Crystal & Space group & Theory & Hole effective mass (harmonic mean over directions) [mₑ] \\
\hline
Al$_{2}$S$_{3}$ & C2/c & PBEsol & 0.660 \\